Simulation summary

We ran r2SCAN+rVV10 on H<sub>2</sub>O adsorbed at the bare (0001) face of β-Si<sub>3</sub>N<sub>4</sub> (coverage 0.67 per nm², reacted: split into OH (on Si) and H (on N), 1 O-H bond opened) (remark: not checked against measurements; the surface is metastable, as it has a lower form; other products may be lower) and found that its energy of reactive adsorption from the gas phase, negative for exothermic adsorption is -4.14 eV.
We ran RPBE-D3//r2SCAN+rVV10 on adsorption structure of HCOOH on bare, non-hydroxylated m-ZrO<sub>2</sub>(-111) (coverage 0.75 per nm², reacted: split into CHO2 (on Zr) and H (on O), 1 O-H bond opened) (remark: other products may be lower) and found that its energy of reactive adsorption from the gas phase, negative for exothermic adsorption is -2.11 eV.
When MeOH adsorbed on bare TiN(111), ending in Ti (coverage 1.08 per nm², reacted: split into CH3 (on Ti) and OH (on Ti), 1 C-O bond opened) is calculated with r2SCAN+rVV10 (remark: this method missed its lab check; the slab's magnetism is unchecked; the slab's magnetism is probably much exaggerated; other products may be lower), the energy of reactive adsorption from the gas phase, negative for exothermic adsorption is -4.92 eV.
We ran r2SCAN+rVV10 on SiCl<sub>4</sub> on clean Si(100)-p(2×2) with buckled dimers (coverage 0.85 per nm², reacted: split into SiCl3 (on Si) and Cl (on Si), 1 Si-Cl bond opened) (remark: this method missed its lab check; other products may be lower) and found that its energy of reactive adsorption from the gas phase, negative for exothermic adsorption is -2.58 eV.
When CO adsorbed on amorphous SiO2 with 2.1 OSiMe3 and 2.1 OH per nm² (coverage 0.69 per nm², reacted: C2H3O (with CH3 from the surface, on Si)) is calculated with rev-vdW-DF2//r2SCAN+rVV10 (remark: not checked against measurements; one small patch, and a learned potential made the glass; the surface is metastable, as it has a lower form; other products may be lower), the energy of reactive adsorption from the gas phase, negative for exothermic adsorption is -0.25 eV.
When HfI<sub>4</sub> adsorbate on a hydroxylated monoclinic HfO<sub>2</sub>(-111) surface with terminal and bridging OH coverages of 2.3 and 2.3 per nm², respectively (coverage 0.76 per nm², reacted: split into HfI3 (on Hf and O) and I (on Hf), 1 Hf-I bond opened) is calculated with RPBE-D3//r2SCAN+rVV10 (remark: not checked against measurements; other products may be lower), the energy of reactive adsorption from the gas phase, negative for exothermic adsorption is -2.52 eV.
We ran vdW-DF2 on MoOCl4 adsorbed on bare NiAl(110) (coverage 1.08 per nm², reacted: split into MoOCl3 (on Al and Ni) and Cl (on Al and Ni), 1 Mo-Cl bond opened) (remark: the same calculation in r2SCAN+rVV10 missed its lab check; other products may be lower) and found that its energy of reactive adsorption from the gas phase, negative for exothermic adsorption is -2.38 eV.
We ran vdW-DF2 on AsH<sub>3</sub> on Mo(110) bearing a (2×1) half layer of O at threefold sites (coverage 0.89 per nm², reacted: split into AsH (on Mo) and 2 × H (on Mo), 2 As-H bonds opened) (remark: not checked against measurements; other products may be lower) and found that its energy of reactive adsorption from the gas phase, negative for exothermic adsorption is -0.97 eV.
When Pt(MeCp)Me3 adsorbed on bare W(110) (coverage 0.88 per nm², reacted: split into PtC8H13 (on W) and CH3 (on W), 3 Pt-C bonds opened) is calculated with r2SCAN+rVV10 (remark: this method missed its lab check; other products may be lower), the energy of reactive adsorption from the gas phase, negative for exothermic adsorption is -4.78 eV.
We ran RPBE on Br<sub>2</sub> on an otherwise clean Ir(111) surface (coverage 0.98 per nm², reacted: split into 2 × Br (on Ir), 1 Br-Br bond opened) (remark: the same calculation in r2SCAN+rVV10 missed its lab check) and found that its energy of reactive adsorption from the gas phase, negative for exothermic adsorption is -2.49 eV.
We ran RPBE-D3//r2SCAN+rVV10 on XeF<sub>2</sub> on (2×1) Si<sub>0.5</sub>Ge<sub>0.5</sub>(100) with the dimer dangling bonds saturated by chlorine, one Cl per dimer atom (coverage 0.82 per nm², reacted: split into Xe (unbound), F (on Ge and Si) and F (on Si), 2 Xe-F bonds opened) (remark: not checked against measurements; one random arrangement of the alloy; other products may be lower) and found that its energy of reactive adsorption from the gas phase, negative for exothermic adsorption is -4.49 eV.
We ran r2SCAN+rVV10 on ZnMe2 adsorbed on bare Ru(0001) (coverage 0.99 per nm², reacted: split into ZnCH3 (on Ru) and CH3 (on Ru), 1 Zn-C bond opened) (remark: this method missed its lab check; other products may be lower) and found that its energy of reactive adsorption from the gas phase, negative for exothermic adsorption is -2.50 eV.
We ran ωB97M-V//r2SCAN+rVV10 on MeCHO adsorbed on amorphous Al2O3 with 7.2 OH per nm² (coverage 0.90 per nm², reacted: 1 of its C on 1 O, its O on 2 Al, H2O came loose from the slab, and in the surface 2 Al-O and 1 O-H bonds opened and 1 O-H bond formed) (remark: not checked against measurements; one small patch, and a learned potential made the glass; the surface is metastable, as it has a lower form; other products may be lower) and found that its energy of reactive adsorption from the gas phase, negative for exothermic adsorption is -1.10 eV.
We ran r2SCAN+rVV10 on Si<sub>2</sub>Cl<sub>6</sub> adsorbed on the amorphous InGaZnO<sub>4</sub> surface carrying 6.9 OH per square nanometre (coverage 0.86 per nm², reacted: split into Si2Cl5 (on O) and Cl (on Ga), 1 Si-Cl bond opened) (remark: not checked against measurements; one small patch, and a learned potential made the glass; the surface is metastable, as it has a lower form; other products may be lower) and found that its energy of reactive adsorption from the gas phase, negative for exothermic adsorption is -2.46 eV.
When N<sub>2</sub>O adsorbate on a clean NiSi(010) substrate, space group Pnma (No. 62, standard setting), b shortest (coverage 0.89 per nm², reacted: split into N2 (on Ni) and O (on Si), 1 N-O bond opened) is calculated with vdW-DF2 (remark: not checked against measurements; the thin slab distorts; the surface is metastable, as it has a lower form; other products may be lower), the energy of reactive adsorption from the gas phase, negative for exothermic adsorption is -4.59 eV.
When H<sub>2</sub>O on the bare Y<sub>2</sub>O<sub>3</sub>(111) surface, bixbyite structure (coverage 0.52 per nm², reacted: split into OH (on Y) and H (on O), 1 O-H bond opened) is calculated with HSE06-D3//r2SCAN+rVV10 (remark: other products may be lower), the energy of reactive adsorption from the gas phase, negative for exothermic adsorption is -2.35 eV.